Computed values

Calculations on Au5Ge2Sb2 [C2/m] with DFT-r2SCAN yield an interband contribution to ε_2 at 3 eV of 12 and an interband contribution to ε_2 at 5 eV of 6.7.
With r2SCAN+rVV10, we obtain for C21H14BrNO [P-1] an average volume per atom of 10 Å³ per atom.
Calculations on CsMoO2F3 [Imma] with DFT-r2SCAN yield an energy spacing of the two uppermost valence bands of 0.14 eV.
Calculations on ZrVI6 [P-31m] with r2SCAN+U+rVV10 yield a formation enthalpy of -0.9 eV/atom.
Calculations on K5Pb3As3 [Pnma] with r2SCAN+rVV10 shifted to the HSE06 gap yield an index of refraction along a at a wavelength of 589 nm of 3.06, a refractive index along the b axis at 589 nm of 4.15 and a refractive index at 589 nm for light polarized along c of 3.06.
Calculations on Mg5Rh6Ge [Immm] with DFT-r2SCAN yield a color coordinate L* of 78, a CIELAB a* (+ red, − green) of 4, a b* of 3 and a C*_ab of 5.
With DFT-r2SCAN, we obtain for NaLiPbO3 [C2/m] a hole effective mass along the b axis of 2.2 mₑ, a hole eff. mass (3° from bc-plane normal) of 5.0 mₑ and a hole mass 3° off the c-axis of 7.9 mₑ.
With r2SCAN+U, we obtain for Mg2MnVO6 [P1] an elastic tensor component C24 of 26.4 GPa, an elastic tensor component C25 of -0.7 GPa, an elastic tensor component C26 of 4.2 GPa, an elastic tensor component C34 of 12.5 GPa, an elastic tensor component C35 of -17.9 GPa and an elastic tensor component C36 of 3.8 GPa.
Calculations on SrCa2Pd2 [P4/mbm] with DFT-r2SCAN yield a color coordinate L* of 77, a CIELAB a* (+ red, − green) of 1, a b* of 6 and a C*_ab of 6.
With DFT-r2SCAN, we obtain for ZrNbMn [I4mm] a zirconium 4d occupation number per atom of 3.1, a band center ε_4d − E_F of occupied Zr states of -1.65 eV, a niobium 4d occupation number per atom of 4.4, a band center ε_4d − E_F of occupied Nb states of -1.86 eV, a manganese 3d occupation number per atom of 5.6 and a band center ε_3d − E_F of occupied Mn states of -2.57 eV.
With DFT-HSE06, we obtain for VAuGa [P21/m] a calculated band gap E_g of 0.0 eV.
Calculations on RbTlCuBr4 [P-1] with r2SCAN+rVV10 yield a VB1–VB2 splitting in the spin channel of the VBM of 0.00 eV.
With DFT-HSE06, we obtain for KV4O10 [Cm] a calculated band gap E_g of 0.0 eV.
Calculations on Ti8Rh7Al15 [Imm2] with DFT-r2SCAN (remark: metallic, and in good metals electrons carry most of the heat) yield a ratio of bulk modulus to shear modulus of 1.69, a P-wave velocity V_P of 7.14 km s⁻¹, a S-wave velocity V_S of 4.11 km s⁻¹, an average sound speed v_avg of 4.56 km s⁻¹, a T_Debye of 551 K and a minimum lattice thermal conductivity of 1.4 W/mK.
With r2SCAN+rVV10, we obtain for chalcopyrite CdGeAs2 a ratio of bulk modulus to shear modulus of 2.08, a P-wave velocity V_P of 4.34 km s⁻¹, a S-wave velocity V_S of 2.35 km s⁻¹, an average sound speed v_avg of 2.63 km s⁻¹, a T_Debye of 268 K and a minimum lattice thermal conductivity of 0.59 W/mK. In experiments on it, the longitudinal speed of sound is 3.78 km/s and the Debye temperature is 253 K (single crystal).
Calculations on Li2PaPuSe4 [P2/m] with DFT-r2SCAN yield a ħω_p of 0.95 eV, a root-mean-square Fermi velocity of 1.56 ×10⁵ m/s, a product of resistivity and mean free path of 90.3 ×10⁻¹⁶ Ω m², a minimum plasma energy ħω_p of 0.58 eV, a largest principal value of ω_p of 1.27 eV and a ρ_0λ along the best axis of 48.0 ×10⁻¹⁶ Ω m².